Calculated properties

B2 IrAl (Pm-3m), (210) surface by r²SCAN -> surface energy 2.39 J/m2
Ca1 Cd2 O6 Te1 (Pc, No. 7) by r²SCAN -> ΔHf -1.74 eV per atom
Pb2 Pt2 Ti3 (I4/mmm, No. 139), spin-restricted by r2SCAN+rVV10 -> ρ 11.32 g/cm³, atomization energy per atom 5.19 eV per atom, N(EF) 0.96 per eV per atom
Cu: the Cu(111) surface with 2 Si and 2 H added, structure 9da2ca by PBEsol -> total energy change from the initial state 0.45 eV
NaBa3TaO6 (R-3c) by an optimally tuned hybrid with spin-orbit coupling -> theoretical bandgap energy 5.68 eV
Co1 Pr1 Sn3 (I4mm, No. 107), (100)-oriented surface by learned potential, on a structure that it relaxed and DFT didn't -> carbon adsorption energy predicted by a machine-learning interatomic potential on a structure optimised by the potential rather than by DFT 2.39 eV, MLIP adsorption energy of CH3 at the MLIP-relaxed geometry, without DFT relaxation 0.64 eV, MLIP adsorption energy of C relative to that of CH3 (MLIP-relaxed structure, no DFT relaxation) 1.74 eV
Ac1 I1 O1 (P4/nmm, No. 129), (001)-oriented surface by r2SCAN+rVV10 -> ionization potential (IP) 6.84 eV
La2O2Te (I4/mmm) by an optimally tuned hybrid (PBE-based, with a spin-orbit correction) -> theoretical energy difference ΔEg between the smallest direct and fundamental band gaps using the optimally tuned (OT) hybrid 0.19 eV
Er5 Pt3 (P63/mcm, No. 193) by r²SCAN (remark: 4f moments left out) -> total magnetic moment per atom 0.00 μB/atom
Bi2 O6 Sr1 (P-31m, No. 162) by HSE -> theoretical smallest valence-to-conduction band separation at the same k-point 2.90 eV
L12 ErAl3 by r²SCAN -> ρ 5.54 g/cm³, signed distance to the hull of all other phases (positive above) -20 meV/atom, N(EF) 0.27 per eV per atom [measured: density = 5.498 g/cm³ (X-ray density)]
RbCaSb (P4/nmm) by r2SCAN+rVV10 -> volume 40.3 Å³/atom
Be-doped GaAs (10^16.2 cm⁻³) grown at 900 °C with an anion share of 0.6 by r2SCAN -> acceptor level measured from the valence-band edge 0.0202 eV, log10 of the solubility limit in cm⁻³ 20.77
Bi2 Cu1 Fe1 O6 (R3, No. 146) by r²SCAN -> ΔHf -1.22 eV per atom
H2 Na1 O4 V1 (P212121, No. 19) by r²SCAN -> ρ 2.65 g/cm³, signed distance to the hull of all other phases (positive above) 52 meV/atom, atomization energy per atom 4.63 eV per atom
O4 Si1 Th1 (I41/amd, No. 141) by DD-r2SCANH with spin-orbit coupling -> theoretical bandgap energy 8.42 eV
Ruddlesden–Popper Cs3Cd2Cl7 by r²SCAN -> volume 31.8 Å³/atom
Al2 Ge2 Ra1 (P-3m1, No. 164), (11-20)-oriented surface by r²SCAN -> surface energy 0.56 J/m2
CsSrBr3 (Pnma) by r2SCAN+rVV10 -> ΔHf -2.28 eV per atom
Ge(tBu)Cl2(NMe2), 200 °C by B3LYP-D3(BJ) -> reaction energy ΔE on oxide -0.46 eV
As1 Ni1 Si3 (P-3m1, No. 164) by r²SCAN -> ρ 4.14 g/cm³, signed distance to the hull of all other phases (positive above) 22 meV/atom, atomization energy per atom 4.54 eV per atom, N(EF) 0.13 per eV per atom
Ag3 Mg2 O6 Ta1 (C2/m, No. 12) by r²SCAN -> ΔHf -2.02 eV per atom
Be1 Cu2 Te2 (P-4m2, No. 115) by r²SCAN -> volume 20.4 Å³/atom
As1 Rh1 Ti1 (Pnma, No. 62), (112)-oriented surface by r²SCAN -> surface energy 1.61 J/m2